Sc3Ni3Al in Cmcm, no. 63 by DFT-r2SCAN → equilibrium crystal shape (ECS) elongation 1.04, flatness of the minimum-surface-energy crystal shape 1.04, proportion of the equilibrium particle surface occupied by the dominant facet type 26 %, average surface energy of the equilibrium crystal shape 1.621 J m⁻², ΔEf (5 nm particle) -0.322 eV/atom, equilibrium morphology sphericity 0.96
Zr2V2C3 in C2/m, no. 12, dilute As dopant by DFT-r2SCAN → heat of solution of arsenic on the carbon sublattice 1.17 eV, enthalpy of solution of As substituting for C at the solubility limit 3.20 eV, As_C defect relaxation volume ΔV_rel 12.2 Å^3